DFT (r2SCAN) run on Na4ScPu3S8 (R-3m) finished: electron mass (in the ab plane) = 5.2 m_e